Compound & System & Method & Remark & Result \\
\hline
β-Si3N4(0001) with 6.0 NH2 and 6.0 NH per nm² & reaction N-Ti(NMe2)3* + NH3 → N-Ti(NH2)(NMe2)2* + HNMe2 (co-reactant's ligand exchange; following N-H* + Ti(NMe2)4 → N-Ti(NMe2)3* + HNMe2; the grafted Ti is bonded to one NH of the surface), 1.50 nm² cell & r²SCAN+rVV10 & - & zero-point correction to the activation barrier (from the adsorbed state) -0.17 eV; zero-point correction to the transition-state energy (relative to the separated reactants) -0.05 eV; zero-point correction to the adsorption energy before reaction 0.12 eV; zero-point correction to the reaction energy (from the separated reactants to the separated products) 0.03 eV \\
otherwise H-terminated Si(110) & reaction GeH3C4H9(g) → GeH2C4H9* + H* (dissociative adsorption) at two bonded surface atoms (bare Si and bare Si), 1.25 nm² surface cell & r²SCAN+rVV10 & - & zero-point correction to the activation barrier (from the adsorbed state) -0.10 eV; zero-point correction to the transition-state energy (relative to the separated reactants) -0.11 eV; zero-point correction to the adsorption energy before reaction 0.00 eV \\
hydroxylated α-cristobalite SiO2(101) with 4.9 single silanols per nm² & reaction O-WCl4* + AlMe3 → O-WMeCl3* + AlMe2Cl (ligand swap with a co-reactant; following O-H* + WCl5 → O-WCl4* + HCl; the grafted W is bonded to one O and one OH of the surface), 1.63 nm² surface cell & r²SCAN+rVV10 & - & zero-point correction to the activation barrier (from the adsorbed state) 0.00 eV; zero-point correction to the transition-state energy (relative to the separated reactants) 0.02 eV; zero-point correction to the adsorption energy before reaction 0.03 eV; zero-point correction to the reaction energy (from the separated reactants to the separated products) 0.01 eV \\
Au(111) with 0.9 Cl per nm² on its terrace & etch step *AuCl + *Cl → AuCl2(g) (the Au is an adatom, and takes Cl from the terrace), 1.16 nm² cell & r²SCAN+rVV10 & the saddle may be that of another motion & zero-point correction to the activation barrier -0.01 eV \\
Al(111) with 3.6 Cl per nm² on its terrace & etch step *AlCl + *Cl → AlCl2(g) (the Al is an adatom, and takes Cl from the terrace), 1.10 nm² cell & r²SCAN+rVV10 & other bonds change too; the saddle may be that of another motion & zero-point correction to the activation barrier (from the start of the path) -0.01 eV \\
otherwise H-covered Si(001)-2×1, with its top three layers of Ge & reaction Cl* + H* → HCl(g) (recombinative desorption) with one atom from each of two neighbouring top atoms that aren't dimerised (GeH-Cl and GeH-H), 2.36 nm² surface cell & r²SCAN+rVV10 & - & zero-point correction to the activation barrier -0.13 eV; zero-point correction to the reaction energy (to the separated products) -0.06 eV \\
hydroxylated m-ZrO2(-111) (4.5 bridging OH nm⁻²) & reaction O-H* + O-Zr(C5H5)(NMe2)2* → (O)2Zr(C5H5)(NMe2)* + HNMe2 (later ligand exchange; following O-H* + ZrCp(NMe2)3 → O-Zr(C5H5)(NMe2)2* + HNMe2; the grafted Zr is bonded to two O of the surface), 1.33 nm² surface cell & r²SCAN+rVV10 & - & zero-point correction to the activation barrier -0.12 eV \\
bare Si(001)-(2×1) surface, biaxial strain −1.5% & reaction C (adatom) + Si (top layer) → C (top layer) + Si (adatom) (an adatom's exchange into the top layer), 2.29 nm² surface cell & r²SCAN+rVV10 & - & zero-point correction to the activation barrier -0.03 eV; zero-point correction to the reaction energy -0.01 eV \\